With r2SCAN+rVV10, we obtain for butylphosphonic acid adsorbed on wurtzite-type CoO(0001) surface with a bridging OH coverage of 5.7 nm⁻² (model of the native oxide of Co) (1.40 nm² periodic slab model) a minimum O(molecule)–Co(surface) distance of 2.18 Å, a minimum H(molecule)–O(surface) distance of 1.42 Å, a minimum O(molecule)–H(surface) distance of 2.20 Å, a maximum O-H bond strain in the molecule on adsorption of 12 % and a net QTAIM (Bader) charge of the adsorbed species of -0.08 e.

With ωB97M(2)//PBE0-D3(BJ), we obtain for the gas-phase reaction SiMe3(StBu) → SiMe3 + StBu (remark: not checked against measurements) a bond strength as the dissociation enthalpy at T = 298 K of 377.8 kJ mol⁻¹.